First-principles data

We ran r2SCAN+rVV10 on LaTaN2I2 (P2/m) and found that its average volume per atom is 23 Å³/atom.
We ran r2SCAN+rVV10 on Be2As2O7 (R-3) and found that its average volume per atom is 14 Å³/atom.
When CrF2 (P2_1/c) is calculated with r2SCAN+U+rVV10, the maximum local magnetic moment is 3.12 μ_B, the net magnetization is 1.27 T and the E(lowest non-FM order) − E(FM) is 4 meV per magnetic atom. As measured, CrF2 (distorted rutile, P21/c) has an ordered moment of 3.96 μB (for Cr).
We ran optB86b-vdW on RbReO4 (I41/a) and found that its phonon frequency ω of the strongest Raman-active mode with ω > 50 cm⁻¹ is 966 1/cm and its highest zone-centre vibrational wavenumber excluding the longitudinal-optical (LO) shift is 967 1/cm.
When pyroxene NaMnGe2O6 is calculated with r2SCAN+U+rVV10, the E_f is -2.0 eV atom⁻¹.
We ran HSE06 on Li2BiO2I (Amm2) and found that its calculated minimum direct band gap is 3.05 eV.
When Nb2Fe3Ga (P63/mmc) is calculated with r²SCAN, the average volume per atom is 14 Å³/atom.
We ran r²SCAN on BaIr2Ge2 (I4/mmm) and found that its theoretical density is 10.35 g/cm³, its energy relative to the most stable decomposition products is -90 meV/atom, its cohesive energy of the solid is 5.49 eV atom⁻¹ and its total density of states (TDOS) at EF is 0.20 per eV per atom.